## vertical BiOCl/MoSSe heterostructure of monolayers
r2SCAN+rVV10 with HSE06 band edges results
conduction band offset Ec(top layer) − Ec(bottom layer): -1.08 eV

## vertical HfSSe/WS2 heterostructure of monolayers
r2SCAN+rVV10 with HSE06 band edges results
conduction band offset Ec(top layer) − Ec(bottom layer): -0.973 eV

## vertical BiOCl/InSe heterostructure of monolayers
r2SCAN+rVV10 with HSE06 band edges results
conduction band offset Ec(top layer) − Ec(bottom layer): -0.596 eV

## vertical LaOCl/SnSe2 heterostructure of monolayers
r2SCAN+rVV10 with HSE06 band edges results
conduction band offset Ec(top layer) − Ec(bottom layer): 2.88 eV

## vertical PbBi2Te4/ZrNCl heterostructure of monolayers
r2SCAN+rVV10 with HSE06 band edges results
conduction band offset Ec(top layer) − Ec(bottom layer): -0.430 eV

## vertical MgI2/SnS heterostructure of monolayers
r2SCAN+rVV10 with HSE06 band edges results
conduction band offset Ec(top layer) − Ec(bottom layer): 0.416 eV

## HfSeS on HfSe2
r2SCAN+rVV10 with HSE06 band edges results
conduction band offset Ec(top layer) − Ec(bottom layer): 0.0199 eV

## vertical SnS/PbFI heterostructure of monolayers
r2SCAN+rVV10 with HSE06 band edges results
conduction band offset Ec(top layer) − Ec(bottom layer): 1.26 eV

## BiOCl on ZrNI
r2SCAN+rVV10 with HSE06 band edges results
conduction band offset Ec(top layer) − Ec(bottom layer): -0.497 eV

## vertical TeO2/In2Se3-oct heterostructure of monolayers
r2SCAN+rVV10 with HSE06 band edges results
conduction band offset Ec(top layer) − Ec(bottom layer): 2.45 eV

## vertical MgI2/ZrSSe heterostructure of monolayers
r2SCAN+rVV10 with HSE06 band edges results
conduction band offset Ec(top layer) − Ec(bottom layer): 2.44 eV

## vertical SnS2/HfNCl heterostructure of monolayers
r2SCAN+rVV10 with HSE06 band edges results
conduction band offset Ec(top layer) − Ec(bottom layer): -0.830 eV

## vertical PtTe2/MoxW1−xS2 (x = 0.75) heterostructure of monolayers
r2SCAN+rVV10 with HSE06 band edges results
conduction band offset Ec(top layer) − Ec(bottom layer): 0.0838 eV

## vertical SrFI/MoTeSe heterostructure of monolayers
r2SCAN+rVV10 with HSE06 band edges results
conduction band offset Ec(top layer) − Ec(bottom layer): 2.36 eV

## vertical BN/MoSeTe heterostructure of monolayers
r2SCAN+rVV10 with HSE06 band edges results
conduction band offset Ec(top layer) − Ec(bottom layer): 2.27 eV

## vertical PtS2/MoTeSe heterostructure of monolayers
r2SCAN+rVV10 with HSE06 band edges results
conduction band offset Ec(top layer) − Ec(bottom layer): -0.0797 eV